1. formation of the NH₂⁻ fragment ion from gas-phase Sn(NH₂)₃⁻ by neutral loss of Sn(NH₂)₂: ωB97M-V//ωB97X-D3(BJ) (remark: not checked against measurements) ΔE of dissociation at 0 K 2.55 eV